First-principles data

We ran RPBE on r²SCAN+rVV10 geometries on the Ru(0001)/w-Al0.67Sc0.33N(0001)/Ru(0001) junction in short circuit (single-domain film 10 cation planes thick, atomically sharp interfaces, less abundant cation ordered in zigzag chains, hexagonal close-packed ruthenium strained to match the film) (remark: the same calculation in r2SCAN+rVV10 missed its lab check; includes any change in the interface's bonding) and found that its change in the electron barrier on polarization switching (pointing away from the electrode minus toward it) is -0.32 eV.

We ran RPBE-D3(0) on r²SCAN+rVV10 geometries on one Si atom on free-standing graphene with a divacancy rebuilt as three pentagons and three heptagons (remark: r2SCAN+rVV10 missed the one such barrier measured; bonds of the sheet break open; partly strain, at r2SCAN+rVV10's lattice constant) and found that its barrier to pass through the sheet from where it lands is 3.13 eV, its energy relative to the free atom (at the transition state for passing through) is 0.39 eV and its energy relative to an adatom on the pristine sheet (at the transition state for passing through) is 0.82 eV.

We ran ωB97M-V/SMD//B3LYP-D4 on the third intermediate in the aqueous cleavage of the Si-Si bond of Si(SiH3)2F-SiH3 (a cluster model of silicon) by NH2O⁻ (3 further explicit waters, etchant at 1 mol/L, associative path; at this point: with the bond broken and a new group on the center) and found that its intrinsic atomic orbital charge on the central Si is 1.12 e and its intrinsic atomic orbital charge on the leaving Si is -0.28 e.

When Ge(111), with one H on each top Ge atom, after replacing 4.8 H per nm² by Br (1.25 nm² cell) is calculated with HSE06//r²SCAN+rVV10 (remark: r2SCAN+rVV10 missed its lab check on level shifts), the highest occupied level of the slab's upper half (relative to vacuum) is -5.82 eV and the lowest unoccupied level of the slab's upper half (relative to vacuum) is -4.68 eV.

When interstitial F at the coincidence interface of Si-terminated NiSi2(111) with O-terminated α-quartz SiO2(0001) (one solute atom per 0.88 nm², matched at 7:4 surface cells, rotated by 19.1°, SiO2 strained by 2.4% and 2.4%) is calculated with PBEsol (remark: the same calculation in r2SCAN missed its lab check; an idealized interface, with no sites tried inside the SiO2; the partner has distorted; the conductor would break within itself first; the bare oxygen-rich face may have a lower form), the Rice-Wang change in the work of separation per solute atom (negative if embrittling) (solute on the NiSi2 fracture surface) is -0.19 eV.

We ran ωB97X-D3(BJ) on the reactant complex (RC) for RhF6 + CH3C(O)OH → Rh(CH3C(O)O)F5 + HF (protolysis, gas phase) (quartet spin state) and found that its Rh-F distance (bond that the reaction breaks) is 2.02 Å, its Rh-F Mayer bond order (bond that the reaction breaks) is 0.42, its H-O distance (bond that the reaction breaks) is 1.20 Å, its H-O Mayer bond order (bond that the reaction breaks) is 0.50, its Rh-O distance (bond that the reaction forms) is 3.72 Å and its Rh-O Mayer bond order (bond that the reaction forms) is 0.00.

We ran DD-RSH-CAM on substitutional In on the La site in C-type lanthanum oxide (Wyckoff 8a site, 6-fold coordinated by O, mean neighbour distance 2.45 Å) and found that its distance from the In atom to its nearest neighbour, O (charge +2) is 2.11 Å, its displacement of the In atom from the lattice site (charge +2) is 0.38 Å, its distance from the In atom to its nearest neighbour, O (charge 0) is 2.28 Å, its displacement of the In atom from the lattice site (charge 0) is 0.00 Å, its distance from the In atom to its nearest neighbour, O (charge -2) is 2.75 Å and its displacement of the In atom from the lattice site (charge -2) is 0.04 Å.

When an O atom (in C4H10AlO; bonded to C and Al, and to Hf of the surface) of reacted AlMe2(OiPr) (split into C4H10AlO (on Hf and O) and CH3 (on Hf)) on bare, unpassivated (001) surface of the monoclinic polymorph of HfO2 (surface concentration Γ = 0.95 nm⁻²) is calculated with HSE06 ΔSCF on r²SCAN+rVV10 geometries (remark: its lab check passed, but had no case like this; the surface is metastable, as it has a lower form; other products may be lower), the core-level O 1s binding energy (from the vacuum level of the adsorbate-free surface, calibrated to one measured line) is 537.42 eV and the core-level O 1s binding-energy shift (relative to the substrate's own line) is 1.37 eV.

When the reaction N(CH3)2* → CH3NCH2* + H* on D023-ZrAl3(110) is calculated with non-spin-polarized r²SCAN+rVV10//rev-vdW-DF2 (remark: the same calculation in rev-vdW-DF2 missed its lab check; these minima needn't be the lowest), the forward barrier from the local minimum just before the transition state is 1.673 eV and the reverse barrier from the local minimum just after the transition state is 0.032 eV.

When the reaction of GaF2(H2O)–OGa(OH)2(H2O) (model compound for Ga2O3) with HF and the H3O⁺ ion that cleaves the Ga–O linkage in water (3 extra explicit H2O, [preassociated etchant] = 1 M, via initial coordination of the entering group to the metal) is calculated with ωB97M-V/SMD//B3LYP-D4 (remark: this method missed its lab check; includes the metal's uptake of water; the metal may hold too few waters; forms with a further bridge, which can be much lower, were left out), the electronic energy of the reactant complex relative to the separated reactants is -155.7 kJ/mol, the electronic energy of the first transition state relative to the separated reactants (Ga-F forms and H transfer) is -132.4 kJ/mol, the electronic energy of the first intermediate relative to the separated reactants (with the bond whole and a new group other than water on the metal) is -176.8 kJ/mol, the electronic energy of the second transition state relative to the separated reactants (H transfer) is -117.5 kJ/mol, the electronic energy of the second intermediate relative to the separated reactants (with the bond whole and a new group other than water on the metal) is -131.4 kJ/mol and the electronic energy of the third transition state relative to the separated reactants (Ga-O breaks and H transfer) is -116.7 kJ/mol.

We ran r²SCAN on an In atom (with a share of the trapped electrons; neighbours O at 2.14, 2.15 and 2.35 Å; nearest metal Zn at 2.71 Å; 3.26 Å from the defect) at interstitial H (charge -1; as a hydroxyl; nearest metals Ga at 2.3 Å, Zn at 2.4 Å, In at 2.9 Å, Zn at 3.1 Å and In at 3.3 Å) in amorphous In-Ga-Zn oxide (In:Ga:Zn = 2:1:2) (remark: such values missed their lab check, which had only other elements; a learned potential made the glass; the structure isn't a minimum in HSE06; metals trap two of the electrons, and in HSE06 such forms are almost never as stable as charge +1; includes a lasting rearrangement of the glass) and found that its quadrupole coupling C_Q of ¹¹⁵In is -425 MHz and its field-gradient asymmetry η is 0.30.

We ran HSE06 on r²SCAN geometries on InAlP2, P-4m2 phase, with 6.25% of P replaced by Si (1.4 × 10^21 cm^-3) (ordered-alloy model without spin-orbit coupling, periodic arrangement of neutral dopant atoms, undoped bulk r2SCAN cell dimensions) (remark: not checked against measurements; its carriers are neither clearly free nor bound) and found that its calculated gap between the doped cell's filled and empty bands (at the sampled k-points) is 0.101 eV.

We ran HISS on interstitial H near the interface of amorphous Al2O3 on amorphous SiO2 (0.7 Å into the amorphous SiO2 from interface 1, bonded to 1 O at charge +1, bonded to 2 Al at charge -1, Fermi level at the VBM of amorphous Al2O3, against H2 molecules) (remark: one site in one model; its depth differs with its charge; not checked against measurements) and found that its formation energy (charge -1) is 5.10 eV.

When substitutional Mg on the Ga site adjacent to substitutional Mn on the Ga site in wurtzite gallium nitride (P63mc) (charge -1, spin 2, about Cs symmetry, nucleus: Ga with 4 N at 1.95 to 1.96 Å, 3.17 Å from the atom with the most spin, mean of 2 alike) is calculated with HSE06 (remark: the isotropic part lacks core polarization), the isotropic ⁶⁹Ga hyperfine coupling a is 8.76 MHz and the axial ⁶⁹Ga hyperfine coupling b (A∥ = a + 2b) is 0.66 MHz.

When Re on Sn's site in rutile SnO2 (P42/mnm) (charge +2, spin 1/2, about D2h symmetry, nucleus: O with 1 Re at 1.94 Å and 2 Sn at 2.14 to 2.17 Å, 1.94 Å from the atom with the most spin, mean of 4 alike) is calculated with HSE06, the principal ¹⁷O hyperfine value (smallest in size) is 3.65 MHz, the principal ¹⁷O hyperfine value (middle in size) is 7.15 MHz, the principal ¹⁷O hyperfine value (largest in size) is -12.1 MHz and the core-polarization part of the isotropic ¹⁷O hyperfine coupling is 0.90 MHz.

We ran HSE06 on substitutional Te on the O site in quartz (silica) (P3221) (charge +1, spin 1/2, about C1 symmetry, nucleus: O with 2 Si at 1.61 to 1.62 Å, 2.97 Å from the atom with the most spin) and found that its net p spin on the atom (in its PAW sphere) is 0.009 electrons.